Crystal, Case, Theory, Remark, ⁶⁷Zn C_Q [MHz]
low-density amorphous InGaZnO₄ (5.53 g/cm³), "Zn atom (bonded to 4 O; 3.23 Å from the defect) at an O vacancy holding one H (charge -1; as H on metal; the missing O was bonded to 2 In and 1 Zn; nearest metals Zn at 1.7 Å, In at 1.7 Å, In at 2.3 Å, Zn at 3.2 Å and In at 3.3 Å)", LAK on r²SCAN geometries, "such values missed their lab check; a learned potential made the glass; metals trap two of the electrons, and in HSE06 such forms are almost never as stable as charge +1", -14.8